Within B2GP-PLYP-D3(BJ)//ωB97X-D3(BJ), gaseous RhBr(CO)3 (name: bromotricarbonylrhodium) (remark: not checked against measurements) is found to have a vertical ionization potential of 9.35 eV, an AIE of 9.25 eV, an EA_v of 1.08 eV, an EA_adiab of 1.78 eV and a vertical photodetachment energy of the anion of 2.67 eV.
Within RPBE//rev-vdW-DF2, the reaction SiH3Cl* → SiH3* + Cl* on Si-terminated MnP-type RhSi(011) (axes b < a < c) (remark: the saddle is mainly another motion than the bond's breaking) is found to have an energy barrier for the surface reaction from the adsorbed initial state of 0.04 eV and an E<sub>TS</sub> − E(gas-phase reactant) of 0.12 eV.